DFT (r2SCAN) gives the (112) facet of MnFeAl<sub>2</sub> [No. 139] (terminated by MnFeAl<sub>2</sub> over MnFeAl<sub>2</sub>) a shift of the outer Fe atoms toward the vacuum, relative to the slab midplane of -0.16 angstrom, a shift of the outer Mn atoms toward the vacuum, relative to the slab midplane of 0.04 angstrom and a shift of the outer Al atoms toward the vacuum, relative to the slab midplane of 0.13 angstrom.
DFT (r2SCAN) gives Bi<sub>2</sub>GaO<sub>5</sub> [No. 15] a heat of formation of -1.4 eV atom⁻¹.
hybrid DFT (HSE06) gives a vacant Ca site in Ca<sub>2</sub>PdO<sub>4</sub> [No. 55] a charge-state transition level (0/−) referenced to the VBM of 0.42 eV, a charge-state transition level (0/−) under the CBM of 2.02 eV, a charge-state transition level (−/2−) referenced to the VBM of 0.97 eV and a charge-state transition level (−/2−) under the CBM of 1.47 eV.
r2SCAN+rVV10 gives InGa<sub>2</sub>PaCl<sub>8</sub> [No. 10] a heat of formation of -1.5 eV atom⁻¹.
r2SCAN+rVV10 with HSE06 band edges predicts that Sb on Se's site in AgScP2Se6 [P-31c] (in the growth that favours it most) (remark: further charges may be stable) has a charge-state +3 formation energy (E<sub>F</sub> at the VB maximum) of 0.74 eV, a charge-state +2 formation energy (E<sub>F</sub> at the VB maximum) of 1.03 eV, a charge-state +1 formation energy (E<sub>F</sub> at the VB maximum) of 1.29 eV, a charge-state 0 formation energy (E<sub>F</sub> at the VB maximum) of 1.86 eV and a charge-state -1 formation energy (E<sub>F</sub> at the VB maximum) of 2.94 eV.
r2SCAN+rVV10 with HSE06 band edges gives a Mg-for-Al substitution in ordered In<sub>0.75</sub>Al<sub>0.25</sub>As [No. 215] a charge-state transition level (0/−) referenced to the VBM of 0.04 eV and a charge-state transition level (0/−) under the CBM of 0.99 eV.
r2SCAN+rVV10 with HSE06 band edges predicts that a Sn-for-In substitution in ordered In<sub>0.75</sub>Al<sub>0.25</sub>Sb [No. 121] (4d position, fractional coordinates 0, 0.5, 0.25) has a charge-state transition level (+/0) referenced to the VBM of 0.83 eV and a charge-state transition level (+/0) under the CBM of 0.00 eV.
r2SCAN+rVV10 with HSE06 band edges predicts that a C-for-P substitution in Sr<sub>3</sub>AlP<sub>3</sub> [No. 64] (8f site, fractional coordinates 0, 0.21, 0.4) has a number of unpaired spins in charge state +2 of 1, a number of unpaired spins in charge state +1 of 0.00, a number of unpaired spins in charge state 0 of 1 and a number of unpaired spins in charge state -1 of 0.00.